First-principles data

Crystal & Symmetry & Case & Method & Remark & E_form (E_F at midgap) [eV] & Ground-state defect charge for E_F − E_V = E_g/2 [e] \\
\hline
2H-MoSe2 & P6_3/mmc, No. 194 & S substitutional on Se, chemical potentials referenced to the elemental phases & rev-vdW-DF2 with HSE06 band edges & not checked against measurements & -0.37 & 0.00 \\
alpha-Si3N4 & - & Fe interstitial, chemical potentials referenced to the elemental phases & rev-vdW-DF2 with HSE06 band edges & a lower state may be missing; not checked against measurements & 3.42 & 1 \\